Simulation summary

Calculations on C1 Co3 Pd1 (Pm-3m, no. 221) with DFT-HSE06 yield a lowest optical phonon frequency at Γ (imaginary shown as negative) of 160.7 cm^-1.
Calculations on Mg2Cd3Te5 (R-3m) with DFT-r2SCAN yield a near-Fermi-level density of states (DOS, window half-width ≈ 0.2 eV) of 0.259 states/eV per atom.
With rMS-RPBEl, we obtain for Mg4 Si1 Sn1 (P4/mmm, no. 123) a mean atomic volume of 24.1 Å3/atom.
Calculations on S2 Se1 Te1 W2 (Cm, no. 8) (-0.5% uniaxial strain along [001]) with vdW-DF-cx yield a calculated band gap of 0.58 eV.